In₂K₃RbBr₆ (C2/m, monoclinic) was studied in DFT-HSE06, where its calculated energy gap equals 3.81 eV.